[PBE] Zr3Ti3NiAl2 (Amm2, orthorhombic): computed bandgap = 0.0 eV
[SevenNet-l3i5 (machine-learned potential)] CoNiAs2 (P-3m1), (11-20) surface, 9.0 Å film: surface energy γ = 1.0 J/m²